First-principles data

monoclinic P21/c ZrO$_{2}$ doped with 3.12% Si on the cation sites, fully relaxed, single Zr$_{31}$SiO$_{64}$ SQS / r²SCAN+rVV10 (remark: not checked against measurements) / Hill bulk modulus, B$_{H}$ 198 GPa / shear modulus (Voigt–Reuss–Hill average) 83 GPa
t-ZrO$_{2}$ (space group P42/nmc) with 3.12% Ca on cation sites, 1.56% compensating V_O and 3.12% uncompensated V_O, each per O site, fully relaxed, single Zr$_{31}$CaO$_{61}$ SQS / r²SCAN+rVV10 (remark: not checked against measurements) / Hill bulk modulus, B$_{H}$ 189 GPa / shear modulus (Voigt–Reuss–Hill average) 71 GPa
orthorhombic Pca2_1 ZrO$_{2}$ with Gd and Sc on 6.25% and 6.25% of the cation sites and compensating V_O on 3.12% of the O sites, fully relaxed, single Zr$_{28}$Gd$_{2}$Sc$_{2}$O$_{62}$ SQS / PBEsol (remark: not checked against measurements; a more distorted form of the stress-free polar phase is lower) / Hill bulk modulus, B$_{H}$ 201 GPa / shear modulus (Voigt–Reuss–Hill average) 86 GPa
La/Ta co-doped tetragonal Hf$_{0.5}$Zr$_{0.5}$O$_{2}$ (P42/nmc) with 6.25% La and 6.25% Ta on the cation sites, fully relaxed, single Hf$_{14}$Zr$_{14}$La$_{2}$Ta$_{2}$O$_{64}$ SQS / r²SCAN+rVV10 (remark: not checked against measurements) / Hill bulk modulus, B$_{H}$ 190 GPa / shear modulus (Voigt–Reuss–Hill average) 43 GPa
B-doped polar orthorhombic ZrO$_{2}$ (Pca2₁) with B on 6.25% of cation sites and charge-compensating vacancies on 1.56% of O sites, fully relaxed, single Zr$_{30}$B$_{2}$O$_{63}$ SQS / HSE06 (remark: not checked against measurements) / Hill bulk modulus, B$_{H}$ 193 GPa / shear modulus (Voigt–Reuss–Hill average) 93 GPa
substoichiometric polar Pca2_1 Hf$_{0.75}$Zr$_{0.25}$O$_{2}$ with uncompensated oxygen vacancies occupying 6.25% of the O sublattice, fully relaxed, single Hf$_{24}$Zr$_{8}$O$_{60}$ SQS / LDA (remark: not checked against measurements) / Hill bulk modulus, B$_{H}$ 215 GPa / shear modulus (Voigt–Reuss–Hill average) 108 GPa
polar orthorhombic (Pca21) ZrO2 with Ge on 9.38% of the cation sites, stress-free, one quasi-random Zr29Ge3O64 cell / PBEsol (remark: not checked against measurements; uncertain, as one strain is very soft) / Hill bulk modulus, B$_{H}$ 189 GPa / shear modulus (Voigt–Reuss–Hill average) 78 GPa